{"compound": "Nb3C2", "space_group": "R-3c, no. 167", "system": "neutral Nb interstitial (Nb_i), 40-atom host supercell", "method": "HSE06", "N(E) within ~0.4 eV of EF [states/eV per atom]": 0.332}
{"compound": "Fe2Sc4SiGe3", "space_group": "Cm, no. 8", "method": "PBEsol", "N(E) within ~0.4 eV of EF [states/eV per atom]": 0.758, "DOS spin polarization near EF [%]": -0.22, "maximum site-projected spin moment [μB]": 0.266, "alloy formation enthalpy from the Immm parent compounds FeSc2Si2 and FeSc2Ge2 [meV/atom]": 2.854}
{"compound": "ZrAuInSn", "space_group": "Pmmm", "system": "neutral In vacancy, 32-atom cell", "method": "HISS", "N(E) within ~0.4 eV of EF [states/eV per atom]": 0.320}
{"compound": "Y2IrNi3", "space_group": "R-3m, no. 166", "method": "MS-PBEl", "N(E) within ~0.4 eV of EF [states/eV per atom]": 0.806}